Calculated properties

formula  space group  system  theory  remark  result
amorphous SiO2 with a surface OH density of 4.1 nm⁻²  -  C atom (in a molecule with no bond to the surface; bonded to 3 H and N; one of 6 alike) of intact adsorbed SiH(NMe2)3, adsorbed at an areal density of 0.69/nm²  r2SCAN ΔSCF on r2SCAN+rVV10 geometries  not checked against measurements; one small patch, and a learned potential made the glass; the surface is metastable, as it has a lower form  ΔBE(C 1s) vs. C bonded to 3 H and N in SiH(NMe2)3(g) -0.06 eV; initial-state shift ΔE_init(C 1s) relative to C bonded to 3 H and N in a free SiH(NMe2)3 molecule 0.83 eV; final-state (screening) part of the C 1s shift (relative to C bonded to 3 H and N in gaseous SiH(NMe2)3) -0.89 eV
TiN  Fm-3m  Au-for-N substitution, chemical-potential range limited by precipitation of the pure elements or by vacancies forming spontaneously, without other compounds as competing phases  DFT-r2SCAN  not checked against measurements  E_sol(Au), Ti-rich, μ_Au = E_bulk(Au) 5.44 eV; E_sol(Au), N-rich, μ_Au = E_bulk(Au) 7.65 eV
the gas-phase reaction IrHBr2 → IrBr + HBr  -  -  PBE0-D3(BJ)  -  size of the imaginary frequency along the reaction coordinate at the transition state 729 cm^-1; Ir-H distance of the breaking bond at the TS 2.441 Å; Ir-Br distance of the breaking bond at the TS 2.464 Å; R_TS(Br-H) for bond formation 1.454 Å
baddeleyite (ZrO2)  -  pair made of an interstitial H atom and a C-for-O substitution, charge 0, spin 1/2, on the O site with 3 Zr at a mean 2.09 Å, about C1 symmetry, nucleus: C with 1 H at 1.10 Å and 3 Zr at 2.20 to 2.33 Å, part of the defect and with the most spin  DD-PBE0 on HSE06 geometries  this charge is never the stable one  isotropic ¹³C hyperfine coupling constant 48.5 MHz; dipolar ¹³C hyperfine coupling constant T (A∥ = a_iso + 2T) 62.7 MHz; Voronoi atomic spin population ρ 0.680 electrons
TiSi  Pnma  freestanding 0.91 nm (010) film, [100] transport, 5 ML slab, 300 K  DFT-r2SCAN  not checked against measurements; very sensitive to the Fermi level  ballistic electrical conductance per unit transverse length 1.65 G₀/nm; Sharvin conductance per unit area 0.141 ×10¹⁵ S/m²; area-normalized ballistic conductance relative to bulk 0.590; σ/σ_bulk (same constant τ) 0.281
single Nb atom on suspended single-layer 1T-PtSe2 with one V_Se in the top face  -  -  HSE06+rVV10 on r2SCAN+rVV10 geometries  the same calculation in r2SCAN+rVV10 missed its lab check  E_TS − E_free atom for penetration through the sheet -3.21 eV
head-to-tail 90° (101) wall in oIII-phase (Pca21) HfO2  -  a twin that exchanges a and c, by the operation (c,b,a)  DFT-r2SCAN  not checked against measurements  E_DW 441.4 mJ/m²; barrier for the whole wall to move one step, with oxygen staying in its cation tetrahedron 196.2 mJ/m²; change in polarization across the wall, with oxygen staying in its cation tetrahedron 72.3 μC/cm2
MoO(OH)N* + H* → MoON* + H2O* on the Mo/N-terminated β-Mo2N(001) surface  -  -  harmonic transition-state theory on rev-vdW-DF2  this method missed its lab check on barriers; the saddle is only one stage's, and another may be higher; DFT didn't follow the whole path  log10(k_f/s⁻¹) at 200 °C, per site at unit coverages -7.7; log10(k_f/s⁻¹) at 300 °C, per site at unit coverages -3.9; log10(k_f/s⁻¹) at 400 °C, per site at unit coverages -1.3; lg(k_rev/s⁻¹) at 300 °C, site-normalised, unit coverages 9.1
the gas-phase dissociation Nb(NMe2)2⁻ → Nb(NMe2) + NMe2⁻  -  -  ωB97M-V//ωB97X-D3(BJ)  not checked against measurements  dissociation energy D_0 3.43 eV
the gas-phase ion-pair formation e⁻ + CoHF → CoF⁺ + H⁻ + e⁻  -  -  B2GP-PLYP-D3(BJ)//ωB97X-D3(BJ)  not checked against measurements  0 K thermochemical limit for the reaction 11.04 eV
chlorine-covered silicon (001) 2×1 surface  -  reaction H(g) + Cl* → HCl(g) (abstraction by a radical) at a surface Si atom, 2.36 nm² supercell  RPBE//r2SCAN+rVV10  not checked against measurements  E_ads before reaction (negative = bound) 0.08 eV; E_rxn (separated products vs. separated reactants) -0.72 eV; E_rxn with the gaseous product still adsorbed, relative to the separated reactants -0.68 eV; energy required to desorb the gaseous product -0.04 eV
gaseous Se(OMe)⁻  -  singlet, anion of: methoxoselenium  ωB97X-D3(BJ)  -  zero point energy (ZPE) 1.115 eV; min. harmonic vib. freq. 221 cm^-1; highest normal-mode frequency (harmonic) 3013 cm^-1